DFT results

We ran r²SCAN on an O atom (bonded to 3 In and 1 Ga; 3.58 Å from the defect) at an O vacancy holding one H (charge -1; as H on metal; the missing O was bonded to 3 In and 1 Ga; nearest metals In at 2.1 Å, In at 2.3 Å, Ga at 2.4 Å, In at 2.6 Å and Ga at 3.7 Å) in amorphous InGaZnO4 (remark: not checked against measurements; a learned potential made the glass; metals trap two of the electrons, and in HSE06 such forms are almost never as stable as charge +1; without the cell's charged background, about 0.2 eV higher per unit of positive charge; with the core hole its sign may differ) and found that its initial-state O 1s binding-energy shift (relative to its element's mean in the defect-free film) is 0.18 eV and its initial-state O 1s binding-energy shift (relative to the same atom without the defect) is -0.19 eV.